- tetragonal BaCd<sub>2</sub>AuZn (I4mm): r2SCAN intrinsic resistivity at 300 K 29 micro-ohm cm
- tetragonal MoVC (I-42d): PBEsol volume 12 A^3/atom